Calculated properties

At the DFT (r2SCAN) level, a Zn atom (bonded to 4 O and 1 H; to 4 O without the defect; 1.81 Å from the defect) at an O vacancy holding two H (charge 0; as two H on metals; the missing O was bonded to 3 In and 1 Ga; nearest metals Ga at 1.9 Å, In at 2.3 Å, In at 2.4 Å, In at 2.8 Å and Zn at 3.3 Å) in low-density amorphous InGaZnO4 (5.53 g/cm³) (remark: not checked against measurements; a learned potential made the glass; includes a lasting rearrangement of the glass; with the core hole its sign may differ) shows an initial-state Zn 1s binding-energy shift (relative to its element's mean in the defect-free film) of -0.23 eV and an initial-state Zn 1s binding-energy shift (relative to the same atom without the defect) of 0.09 eV.
At the DFT (r2SCAN) level, a Zn atom (bonded to 4 O; 3.79 Å from the defect) at interstitial H (charge -1; as a hydroxyl; nearest metals Zn at 2.4 Å, Zn at 2.4 Å, Zn at 2.4 Å, Zn at 2.7 Å and Ga at 2.9 Å) in a-Ga-Zn-O (cation ratio Ga:Zn = 1:2) (remark: not checked against measurements; a learned potential made the glass; it may ionize in a larger cell; metals trap two of the electrons, and in HSE06 such forms are almost never as stable as charge +1; includes a lasting rearrangement of the glass; without the cell's charged background, about 0.2 eV higher per unit of positive charge; with the core hole its sign may differ) shows an initial-state Zn 1s binding-energy shift (relative to its element's mean in the defect-free film) of -0.61 eV and an initial-state Zn 1s binding-energy shift (relative to the same atom without the defect) of 0.10 eV.
According to DFT (r2SCAN), a Zn atom (bonded to 4 O; 3.55 Å from the defect) at an O vacancy (charge +2; the missing O was bonded to 1 Ga and 2 Zn; nearest metals Ga at 1.8 Å, Zn at 2.1 Å, Zn at 2.5 Å, Zn at 3.2 Å and Zn at 3.6 Å) in amorphous Ga-Zn oxide (Ga:Zn = 1:5) (remark: not checked against measurements; a learned potential made the glass; without the cell's charged background, about 0.2 eV higher per unit of positive charge; with the core hole its sign may differ) has an initial-state Zn 1s binding-energy shift (relative to its element's mean in the defect-free film) of 0.44 eV and an initial-state Zn 1s binding-energy shift (relative to the same atom without the defect) of 0.11 eV.
According to DFT (r2SCAN), a Zn atom (bonded to 4 O; 2.40 Å from the defect) at an O vacancy (charge +2; the missing O was bonded to 2 Ga and 2 Zn; nearest metals Ga at 1.9 Å, Zn at 2.4 Å, Ga at 2.4 Å, Zn at 2.5 Å and Zn at 3.6 Å) in amorphous In-Ga-Zn oxide (In:Ga:Zn = 2:1:3) (remark: not checked against measurements; a learned potential made the glass; includes a lasting rearrangement of the glass; without the cell's charged background, about 0.2 eV higher per unit of positive charge; with the core hole its sign may differ) has an initial-state Zn 1s binding-energy shift (relative to its element's mean in the defect-free film) of -0.21 eV and an initial-state Zn 1s binding-energy shift (relative to the same atom without the defect) of 0.44 eV.
According to DFT (r2SCAN), a Zn atom (bonded to 5 O; to 4 O without the defect; 3.07 Å from the defect) at an O vacancy with one H 4.1 Å away (charge -1; as H on metal; the missing O was bonded to 3 In and 1 Ga; the metals nearest to the vacant site are In at 1.6 Å, In at 1.7 Å, In at 2.5 Å, In at 3.3 Å and In at 3.4 Å) in a-InGaZnO (In:Ga:Zn = 4:1:1) (remark: not checked against measurements; a learned potential made the glass; it may ionize in a larger cell; metals trap two of the electrons, and in HSE06 such forms are almost never as stable as charge +1; without the cell's charged background, about 0.2 eV higher per unit of positive charge; with the core hole its sign may differ) has an initial-state Zn 1s binding-energy shift (relative to its element's mean in the defect-free film) of -0.47 eV and an initial-state Zn 1s binding-energy shift (relative to the same atom without the defect) of -0.37 eV.
At the DFT (r2SCAN) level, a Zn atom (bonded to 4 O; 2.78 Å from the defect) at interstitial H (charge -1; as a hydroxyl; nearest metals Ga at 2.3 Å, Zn at 2.5 Å, Ga at 2.7 Å, Zn at 2.8 Å and Ga at 2.9 Å) in a-Ga-Zn-O (cation ratio Ga:Zn = 2:1) (remark: not checked against measurements; a learned potential made the glass; metals trap two of the electrons; without the cell's charged background, about 0.2 eV higher per unit of positive charge; with the core hole its sign may differ) shows an initial-state Zn 1s binding-energy shift (relative to its element's mean in the defect-free film) of 0.43 eV and an initial-state Zn 1s binding-energy shift (relative to the same atom without the defect) of 0.26 eV.
According to DFT (r2SCAN), a Zn atom (bonded to 5 O; 3.39 Å from the defect) at an O vacancy holding one H (charge -1; as H on metal; the missing O was bonded to 1 In, 1 Ga and 1 Zn; nearest metals Ga at 1.5 Å, Zn at 1.9 Å, In at 2.0 Å, Zn at 3.4 Å and Zn at 3.7 Å) in amorphous In-Ga-Zn oxide (In:Ga:Zn = 2:1:2) (remark: not checked against measurements; a learned potential made the glass; it may ionize in a larger cell; metals trap two of the electrons, and in HSE06 such forms are almost never as stable as charge +1; without the cell's charged background, about 0.2 eV higher per unit of positive charge; with the core hole its sign may differ) has an initial-state Zn 1s binding-energy shift (relative to its element's mean in the defect-free film) of 0.03 eV and an initial-state Zn 1s binding-energy shift (relative to the same atom without the defect) of 0.06 eV.
At the DFT (r2SCAN) level, a Zn atom (bonded to 4 O; 3.54 Å from the defect) at an O vacancy holding two H (charge +2; as one H on metal and a hydroxyl; the missing O was bonded to 1 In and 3 Zn; nearest metals Zn at 1.7 Å, In at 1.9 Å, Zn at 2.2 Å, Zn at 2.7 Å and In at 3.3 Å) in amorphous In-Zn oxide (In:Zn = 1:2) (remark: not checked against measurements; a learned potential made the glass; without the cell's charged background, about 0.2 eV higher per unit of positive charge; with the core hole its sign may differ) shows an initial-state Zn 1s binding-energy shift (relative to its element's mean in the defect-free film) of 0.24 eV and an initial-state Zn 1s binding-energy shift (relative to the same atom without the defect) of 0.24 eV.
According to DFT (r2SCAN), a Zn atom (neighbours O at 2.06, 2.07, 2.09 and 2.29 Å; H at 1.74 Å; nearest metal Zn at 2.78 Å; 1.74 Å from the defect) at an O vacancy with one H 2.3 Å away (charge -1; as H on metal; the missing O was bonded to 1 In and 3 Zn; the metals nearest to the vacant site are In at 1.9 Å, Zn at 2.0 Å, Zn at 2.2 Å, Zn at 2.2 Å and In at 3.0 Å) in a-In-Zn-O (cation ratio In:Zn = 1:1) (remark: not checked against measurements; a learned potential made the glass; it may ionize in a larger cell; metals trap two of the electrons, and in HSE06 such forms are almost never as stable as charge +1; without the cell's charged background, about 0.2 eV higher per unit of positive charge; with the core hole its sign may differ) has an initial-state Zn 1s binding-energy shift (relative to its element's mean in the defect-free film) of 0.23 eV and an initial-state Zn 1s binding-energy shift (relative to the same atom without the defect) of -0.22 eV.
At the DFT (r2SCAN) level, a Zn atom (bonded to 4 O; 2.96 Å from the defect) at an O vacancy with one H 4.3 Å away (charge -1; as H on metal; the missing O was bonded to 2 In and 2 Zn; the metals nearest to the vacant site are In at 1.7 Å, Zn at 1.9 Å, Zn at 2.0 Å, Zn at 2.6 Å and Zn at 3.3 Å) in amorphous In-Ga-Zn oxide (In:Ga:Zn = 1:1:2) (remark: not checked against measurements; a learned potential made the glass; it may ionize in a larger cell; metals trap two of the electrons, and in HSE06 such forms are almost never as stable as charge +1; includes a lasting rearrangement of the glass; without the cell's charged background, about 0.2 eV higher per unit of positive charge; with the core hole its sign may differ) shows an initial-state Zn 1s binding-energy shift (relative to its element's mean in the defect-free film) of -0.20 eV and an initial-state Zn 1s binding-energy shift (relative to the same atom without the defect) of 0.40 eV.
According to DFT (r2SCAN), a Zn atom (bonded to 4 O; 3.45 Å from the defect) at an O vacancy (charge 0; the missing O was bonded to 2 Ga and 1 Zn; nearest metals Ga at 1.6 Å, Ga at 1.9 Å, Zn at 2.6 Å, Ga at 3.0 Å and Ga at 3.1 Å) in a-InGaZnO (In:Ga:Zn = 1:2:1) (remark: not checked against measurements; a learned potential made the glass; with the core hole its sign may differ) has an initial-state Zn 1s binding-energy shift (relative to its element's mean in the defect-free film) of 0.05 eV and an initial-state Zn 1s binding-energy shift (relative to the same atom without the defect) of 0.09 eV.
According to DFT (r2SCAN), a Zn atom (bonded to 4 O; 3.20 Å from the defect) at an O vacancy (charge 0; the missing O was bonded to 4 Zn; nearest metals Zn at 1.7 Å, Zn at 1.7 Å, Zn at 1.8 Å, Zn at 2.4 Å and Zn at 3.2 Å) in a-In-Zn-O (cation ratio In:Zn = 1:5) (remark: not checked against measurements; a learned potential made the glass; with the core hole its sign may differ) has an initial-state Zn 1s binding-energy shift (relative to its element's mean in the defect-free film) of 0.10 eV and an initial-state Zn 1s binding-energy shift (relative to the same atom without the defect) of 0.05 eV.